cubic NiSi$_2$ (nickel silicide) (space group Fm$\bar{3}$m), Pd hopping between interstitial positions by PBEsol on r²SCAN geometries (remark: not checked against measurements) -> E$_m$ (3D) 1.56 eV, transition-state solution energy of Pd, highest saddle, vs. elemental bulk Pd 2.86 eV
diffusion of the pair of substitutional Zn and a vacancy on Ru sites in bulk CsCl-type RuAl by r2SCAN (remark: not checked against measurements) -> migration energy barrier 2.31 eV
NbSi2 (space group P6222), Pt migration by the vacancy mechanism, on Si's site, paired with a vacancy of Si by optB86b-vdW on r²SCAN geometries (remark: not checked against measurements; activation energies built on it missed their lab check) -> diffusion barrier along [001] 0.84 eV, E$_m$ (3D), upper bound 1.00 eV, energy of the highest solute–vacancy exchange transition state above the lowest-energy solute–vacancy pair 0.75 eV
Si vacancy on Si/Ti-terminated C54 TiSi2(100), as-cut bulk termination, a the shortest axis, c the longest axis by PBEsol (remark: the same calculation in r2SCAN missed its lab check on pure metals' adatoms; its lowest form is Si vacancy plus Si on Ti's site plus Ti on Si's site; a lower path may exist; may depend on the cell's size; may not be converged with the cell's size; this ideal face wouldn't be stable in equilibrium) -> activation energy for migration along [0$\bar{1}$1] 1.27 eV, barrier height for diffusion in the [0$\bar{1}$1] direction (lowest metastable state on the path taken as zero) 0.84 eV, E$_{TS}$ − E(unreconstructed defect) for migration along [0$\bar{1}$1] 0.94 eV
cubic RuSi (ruthenium silicide) (space group Pm$\bar{3}$m), vacancy-assisted Fe migration, substituting for Ru, as a complex with a vacant Ru site by r2SCAN (remark: not checked against measurements; an upper bound; activation energies built on it missed their lab check) -> E$_m$ (3D) 3.98 eV, energy of the highest solute–vacancy exchange transition state above the lowest-energy solute–vacancy pair 3.00 eV
cubic Mo$_3$Si (molybdenum silicide) (space group Pm$\bar{3}$n), vacancy-assisted Ir migration, substituting for Mo, as a complex with a vacant Mo site by r2SCAN (remark: not checked against measurements; an upper bound; activation energies built on it missed their lab check) -> diffusion barrier along [010] 3.01 eV, E$_m$ (3D), upper bound 3.10 eV, energy of the highest solute–vacancy exchange transition state above the lowest-energy solute–vacancy pair 2.12 eV
hexagonal Hf (space group P6$_3$/mmc), vacancy-assisted Ta migration, substituting for Hf, as a complex with a vacant Hf site by PBEsol on r²SCAN geometries (remark: not checked against measurements) -> migration energy in the (001) plane 0.98 eV, E$_m$ (3D), upper bound 1.12 eV, energy of the highest solute–vacancy exchange transition state above the lowest-energy solute–vacancy pair 0.98 eV, solute–vacancy binding enthalpy at 0 K (positive when the pair is bound) 0.07 eV
hexagonal TiB$_2$ (titanium boride) (space group P6/mmm), vacancy-assisted Bi migration, substituting for Ti, as a complex with a vacant Ti site by RPBE on r²SCAN geometries (remark: not checked against measurements; an upper bound; activation energies built on it missed their lab check) -> migration energy in the (001) plane 5.39 eV, E$_m$ (3D), upper bound 8.30 eV, energy of the highest solute–vacancy exchange transition state above the lowest-energy solute–vacancy pair 1.05 eV
diffusion of the pair of substitutional Co and a vacancy on Si sites in bulk C11b MoSi2 by RPBE (remark: not checked against measurements) -> migration energy barrier 0.57 eV
diffusion of the pair of substitutional Si and a vacancy on Ta sites along the (0001) twin boundary in WC-type TaN by RPBE (remark: not checked against measurements) -> migration energy barrier in the [11$\bar{2}$0] direction 3.32 eV, migration energy barrier in the [$\bar{1}$100] direction 3.32 eV
hexagonal C2 Si1 Ti3 (space group P6$_3$/mmc), Au hopping between interstitial positions by optB86b-vdW on r²SCAN geometries (remark: not checked against measurements) -> migration energy in the (001) plane 0.11 eV, E$_m$ (3D), upper bound 9.83 eV, transition-state solution energy of Au, highest saddle, vs. elemental bulk Au 1.65 eV
orthorhombic RhSi (rhodium silicide) (space group Pnma), vacancy-assisted Au migration, at a Si lattice site with a paired Si vacancy, cell axes ordered b < a < c by RPBE on r²SCAN geometries (remark: not checked against measurements; activation energies built on it missed their lab check) -> diffusion barrier along [010] 0.82 eV, E$_m$ (3D), upper bound 1.90 eV, energy of the highest solute–vacancy exchange transition state above the lowest-energy solute–vacancy pair 0.16 eV